First-principles data

Task: estimate the r²SCAN result for a Ga atom (bonded to 4 O; 3.44 Å from the defect) at interstitial H (charge -1; as a hydroxyl; nearest metals In at 2.3 Å, Ga at 2.5 Å, In at 2.5 Å, Ga at 2.8 Å and Zn at 3.0 Å) in a-InGaZnO4 (cooling rate 3 K/ps) (remark: not checked against measurements; a learned potential made the glass; metals trap two of the electrons, and in HSE06 such forms are almost never as stable as charge +1; without the cell's charged background, about 0.2 eV higher per unit of positive charge; with the core hole its sign may differ).
Answer: Ga 1s XPS binding energy shift (initial-state approximation) referenced to the mean of all Ga sites in the defect-free film -0.08 eV and defect-induced initial-state shift in the Ga 1s binding energy of the same atom 0.17 eV